First-principles data

Compound  Symmetry  System  Functional  r_min(Si–O), charge state q = 0 [Å]  Si dopant offset from the lattice site at q = 0 [Å]  r_min(Si–Al), charge state q = -2 [Å]  Si dopant offset from the lattice site at q = -2 [Å]
rhombohedral LaAlO3  R-3c  Si on O's site  HSE06  1.86  0.24  2.18  0.02